BBa2FN2 (space group Pnma) by r2SCAN => modulus of rigidity (G) 15.9 GPa, elastic modulus (E) 43.8 GPa, Poisson's coefficient ν 0.38, mass density 4.71 g/cm^3, bulk modulus under hydrostatic loading 61.4 GPa, Ranganathan–Ostoja-Starzewski anisotropy index 3.8
AgGa2Sr5 (space group I4/mcm) by r2SCAN => modulus of rigidity (G) 10.1 GPa, elastic modulus (E) 26.6 GPa, Poisson's coefficient ν 0.32, mass density 3.98 g/cm^3, bulk modulus under hydrostatic loading 24.1 GPa, Ranganathan–Ostoja-Starzewski anisotropy index 1.6